Task: estimate the HSE06 result for the Bi_{Ag} defect in orthorhombic AgCNS (substituted fraction x = 1/8).
Answer: substitution energy 1.59 eV

Q: What does MACE-MPA-0 (machine-learned potential) give for Au substituting for Rh in ZrRhP (Pnma) (1 in 8)?
A: The substitution energy is 1.96 eV.

Task: estimate the HSE06 result for the P_{O} defect (next to 1 Zn) in orthorhombic strontium zinc oxide (Sr2ZnO3) (Immm) (substituted fraction x = 1/15).
Answer: substitution energy 5.31 eV

Task: estimate the r2SCAN result for the Ti_{Ta} defect in rhombohedral tantalum niobium carbide (TaNb5C3) (R3) (substituted fraction x = 1/4).
Answer: substitution energy -0.13 eV

Task: estimate the SCAN+rVV10 result for the Ta_{Hf} defect in cubic Hf-Zr-V compound HfZrV4 (F-43m) (substituted fraction x = 1/4).
Answer: substitution energy -0.24 eV

Q: What does HSE06 give for the La_{Y} defect in trigonal Mg-Y-Ir-Zn compound Mg3Y3Ir2Zn (P31m) (substituted fraction x = 1/9)?
A: The substitution energy is 0.15 eV.

Task: estimate the r2SCAN+rVV10 result for the Zn_{Ni} defect in cubic Ti-Ni compound Ti3Ni (Pm-3n) (substituted fraction x = 1/8).
Answer: substitution energy 0.13 eV

Q: What does r2SCAN give for the Ge_{Al} defect in orthorhombic K2H2AlOF5 (Cmcm) (substituted fraction x = 1/4)?
A: The substitution energy is 7.23 eV.

Q: What does PET-OMat-S (machine-learned potential) give for the Pt_{Pd} defect in monoclinic lanthanum palladium germanide (La2PdGe2) (C2/m) (substituted fraction x = 1/6)?
A: The substitution energy is -0.44 eV.

Task: estimate the HSE06 result for the Cs_{K} defect (site 2 of 2) in trigonal potassium zirconium oxide (K4Zr5O12) (P-3m1) (substituted fraction x = 1/8).
Answer: substitution energy 0.84 eV

Task: estimate the r2SCAN result for Te substituting for Se (next to 1 Y) in Ba2YInSe5 (P21) (1 in 20).
Answer: substitution energy 0.87 eV

Task: estimate the r2SCAN+rVV10 result for the Y_{La} defect (15-fold site) in orthorhombic lanthanum aluminum oxide (La3AlO) (Cmcm) (substituted fraction x = 1/18).
Answer: substitution energy -0.29 eV

Task: estimate the r2SCAN result for Hf substituting for Zr in Zr2Ti3Ir (R-3m) (1 in 8).
Answer: substitution energy 0.07 eV

Q: What does LDA give for Co substituting for Al in NiAs-type AlAs (P63/mmc) (1 in 18) (remark: doubtful: it includes the strain energy of another functional's geometry)?
A: The substitution energy is 0.88 eV.

Q: What does HSE06 give for the Sn_{Si} defect (6-fold site) in triclinic strontium gold silicide (SrAu3Si2) (P-1) (substituted fraction x = 1/8)?
A: The substitution energy is -0.31 eV.

Task: estimate the PBEsol result for the Au_{Pt} defect in cubic Ca-La-Pt compound CaLaPt4 (F-43m) (substituted fraction x = 1/16).
Answer: substitution energy 0.49 eV

Q: What does LDA give for the Ag_{Ni} defect (8-fold site) in monoclinic Ni3Sb2As2 (P21/c) (substituted fraction x = 1/12) (remark: doubtful: it includes the strain energy of another functional's geometry)?
A: The substitution energy is 1.43 eV.

Task: estimate the OFR2 result for Mg substituting for Na in NaAgF6 (R-3) (1 in 4).
Answer: substitution energy -3.53 eV

Q: What does MACE-MPA-0 (machine-learned potential) give for the Mo_{Zn} defect in sphalerite ZnTe (substituted fraction x = 1/16)?
A: The substitution energy is 3.11 eV.

Q: What does mBEEF give for Br substituting for Se (site 1 of 2) in BeCdSe2 (Pmc21) (1 in 16) (remark: doubtful: it includes the strain energy of another functional's geometry)?
A: The substitution energy is 1.88 eV.

Q: What does r2SCAN give for the As_{Cd} defect in B1 CdS (substituted fraction x = 1/27) (remark: doubtful)?
A: The substitution energy is 1.88 eV.

Task: estimate the PBEsol result for the As_{Se} defect (site 2 of 3) in hexagonal La3CuSiSe7 (P63) (substituted fraction x = 1/14).
Answer: substitution energy 2.20 eV

Q: What does HSE06 give for the Sr_{La} defect in hexagonal La-Pt-Ag compound LaPt2Ag3 (P6/mmm) (substituted fraction x = 1/6)?
A: The substitution energy is 0.91 eV.

Q: What does vdW-DF2 give for the C_{N} defect (site 1 of 4) in monoclinic InAl2N2As (Cm) (substituted fraction x = 1/12) (remark: doubtful: it includes the strain energy of another functional's geometry)?
A: The substitution energy is 1.90 eV.

Task: estimate the r2SCAN+rVV10 result for Zn substituting for Hg in Cu2HgGeS2Se2 (Fmm2) (1 in 4).
Answer: substitution energy -1.15 eV

Q: What does TM give for the Au_{Pd} defect in FeSi-type PdAl (substituted fraction x = 1/16) (remark: doubtful: it includes the strain energy of another functional's geometry)?
A: The substitution energy is 0.71 eV.

Q: What does PBEsol give for the Ir_{Ru} defect (8-fold site) in tetragonal Y-Nb-Ru compound Y3NbRu4 (P4/mmm) (substituted fraction x = 1/16)?
A: The substitution energy is -1.13 eV.

Task: estimate the MACE-MPA-0 (machine-learned potential) result for P substituting for O (site 1 of 3) in USeO5 (P21/m) (1 in 20) (remark: doubtful: it includes the strain energy of another functional's geometry).
Answer: substitution energy 4.24 eV

Task: estimate the r2SCAN+rVV10 result for the Re_{Ti} defect in LN-type ZnTiO3 (substituted fraction x = 1/8).
Answer: substitution energy 5.97 eV

Task: estimate the PET-MAD-S 1.6 (machine-learned potential) result for the Sc_{Hf} defect in trigonal hafnium niobium tungsten carbide (HfNbWC3) (P3m1) (substituted fraction x = 1/4) (remark: doubtful: the cells may differ in a second way, such as a distortion that only some of them made, so their differences needn't come from the stated change).
Answer: substitution energy -0.01 eV

Q: What does HSE06 give for Te substituting for P (site 5 of 5) in Ga5AlP5As (P1) (1 in 10)?
A: The substitution energy is 1.54 eV.

Q: What does PET-OMat-S (machine-learned potential) give for the Cd_{In} defect (12-fold site) in hexagonal Sc-Rh-In compound Sc3Rh2In4 (P-6) (substituted fraction x = 1/12)?
A: The substitution energy is 0.39 eV.